r2SCAN run on Ti4GaSiN2 (P-6m2, #187) finished: bulk resistivity at room temperature = 28.1 μΩ-cm
PBEsol run on AgGaTe2 (R-3m) finished: bulk resistivity at room temperature = 31.9 μΩ-cm
PBEsol run on TaV2N3 (P63mc, #186) (remark: doubtful) finished: bulk resistivity at room temperature = 140.6 μΩ-cm
PBEsol run on SrCuIn2Sn (I4mm, #107), on the lattice of SrAgIn2Sn finished: bulk resistivity at room temperature = 14.5 μΩ-cm
PBEsol run on CaLaAuZn (F-43m, #216) finished: bulk resistivity at room temperature = 32.8 μΩ-cm
r2SCAN run on HfNi2Si2 (I4/mmm, #139), +2% uniaxial strain along [001] finished: bulk resistivity at room temperature = 12.2 μΩ-cm
r2SCAN run on Sc2HfPt2 (P-3m1) finished: bulk resistivity at room temperature = 33.3 μΩ-cm
PBEsol run on V3WSi2 (Fmm2, #42) finished: bulk resistivity at room temperature = 64.5 μΩ-cm
r2SCAN run on BaMg2Zn (R3m, #160) finished: bulk resistivity at room temperature = 50.8 μΩ-cm
r2SCAN run on HfTiSi (Fmmm, #69) finished: bulk resistivity at room temperature = 26.5 μΩ-cm
PBEsol run on V4SiC2P (P-6m2, #187) finished: bulk resistivity at room temperature = 29.2 μΩ-cm
r2SCAN run on BaAuGe3 (I4mm, #107), on the lattice of BaIrGe3 finished: bulk resistivity at room temperature = 15.5 μΩ-cm